DFT results

## MnGa2O4 (I-4, #82), substitutional iron impurity at the manganese site, substituted fraction x = 1/5
r2SCAN meta-GGA results
total spin moment per cell: 24.07 Bohr magnetons
maximum spin magnetic moment on a single atom: 4.240 Bohr magnetons

## Fr3IrF6 (Fm-3m, #225)
r2SCAN+D3(BJ) results
calculated lowest direct bandgap: 2.859 eV

## SrNiTeO6(11-20) slab (P312, #149), d_slab = 7.5 Å
HSE06 hybrid DFT results
remark: doubtful: the cells may be in different spin or electronic states, so their differences needn't come from the stated change
surface energy: 1.38 J/m^2

## Sr2FeAuO6 (R-3), (11-20) surface, 11.2 Å film
HSE06 hybrid DFT results
remark: not the ground state; doubtful: it includes the strain energy of another functional's geometry
surface energy: 0.91 J/m^2

## rutile RuO2, neutral vacancy on the oxygen sublattice, 24-atom supercell
DFT (PBEsol) results
mean outward displacement of first-shell atoms from the defect site: -0.013 angstrom
max. displacement of host atoms: 0.039 angstrom

## SnPbTi2O6 (I4mm, #107)
r2SCAN meta-GGA results
E_onset (α = 10 μm⁻¹): 2.809 eV
reflectance R at λ = 589 nm: 21.25 %
n at 589 nm: 2.711
imaginary part of the refractive index at 589 nm: 0.000
n at 193 nm: 2.787
imaginary part of the refractive index at 193 nm: 1.739

## BaAgSi, thin (11-20)-oriented layer, ca. 11 Å thick, in the ordered crystal's own setting, outermost Ag sites occupied by Cu
r2SCAN meta-GGA results
vacuum work function: 2.99 eV

## Rb2OsF2Cl4 (C2/m, #12), neutral vacancy on the chlorine sublattice, 36-atom cell, μ_i = μ_i(pure element)
r2SCAN+D3(BJ)-ATM results
remark: doubtful: it includes the strain energy of another functional's geometry
formation enthalpy: 3.29 eV

## Ta2MoS5Se (Cm, #8)
r2SCAN+D3(BJ) results
V/N: 19.2 Å^3/atom

## CdPbP2 (I-42d, #122)
DFT (PBEsol) results
Voigt–Reuss–Hill shear modulus: 25.56 GPa
E_VRH: 66.85 GPa
stiffness matrix element C11: 78.81 GPa
stiffness matrix element C12: 47.82 GPa
stiffness matrix element C13: 47.22 GPa
stiffness matrix element C33: 79.83 GPa

## Ba2ScO4(001) slab (I4/mmm, #139), d_slab = 13.2 Å
DFT-LDA results
vacuum work function: 4.52 eV

## Ca2Zn4AlGe3 (P-4m2, #115), neutral germanium-on-aluminum antisite, 40-atom cell, μ_i = μ_i(pure element)
vdW-DF-cx results
remark: doubtful: it includes the strain energy of another functional's geometry
formation enthalpy: 0.07 eV

## SrMg4Ge3 (P4/mmm, #123), substitutional calcium impurity at the strontium site, substituted fraction x = 1/4
DFT (PBEsol) results
N(E) within ~0.4 eV of E_F: 0.205 states/eV per atom

## Ga2GeBi(110) slab (I-42d, #122), d_slab = 8.5 Å
HSE06 hybrid DFT results
N(E) within ~0.2 eV of E_F: 0.098 states/eV per atom

## Pb2TeO5 (P-1, #2), neutral tellurium-on-lead antisite (site 2 of 2), 32-atom cell, μ_i = μ_i(pure element)
DFT (PBEsol) results
formation enthalpy: -0.14 eV

## RuCo4Ni3 (Pmm2)
r2SCAN meta-GGA results
remark: doubtful
Voigt–Reuss–Hill shear modulus: 87.28 GPa
E_VRH: 230.9 GPa
polycrystalline Poisson's ratio ν (Hill average): 0.323
speed of sound (longitudinal, polycrystalline): 5.910 km s⁻¹
shear sound speed (polycrystalline): 3.023 km s⁻¹
Debye temperature Θ_D from the average sound velocity: 451.4 K

## La7Ir3 (P63mc), neutral La vacancy (site 3 of 3), 40-atom cell
HSE06 hybrid DFT results
N(E) within ~0.4 eV of E_F: 0.850 states/eV per atom

## Zr4NbC4, thin (001)-oriented layer, ca. 9 Å thick, in the ordered crystal's own setting, outermost C sites occupied by B
HSE06 hybrid DFT results
remark: doubtful: this k-mesh is coarse for a metal
vacuum work function: 4.35 eV

## Ta2MoZnGa (Pmc21, #26)
SG4 results
remark: doubtful: the cell and its end members may not have kept one structure
alloy formation enthalpy from the P4/mbm parent compounds Ta2MoGa2 and Ta2MoZn2: -34.76 meV/atom

## Mo2Rh2Pt5 (C2/m, #12)
DFT-LDA results
remark: doubtful: it includes the strain energy of another functional's geometry
heat of formation: -0.27 eV atom⁻¹

## InGaPSb (P3m1, #156), substitutional tin impurity at the phosphorus site, substituted fraction x = 1/9
optPBE-vdW results
substitution energy: 1.23 eV

## Ti2Ta5Nb (I4/mmm), neutral Nb-on-Ti antisite, 32-atom cell
r2SCAN meta-GGA results
N(E) within ~0.4 eV of E_F: 1.407 states/eV per atom

## KCaAs(100) slab (P4/nmm, #129), d_slab = 7.6 Å
PET-OMAD-S (machine-learned potential) results
surface energy: 0.50 J/m^2

## CsGaBiH (P3m1, #156), neutral vacancy on the cesium sublattice, 36-atom cell, μ_i = μ_i(pure element)
r2SCAN+D4 results
remark: doubtful
formation enthalpy: 2.27 eV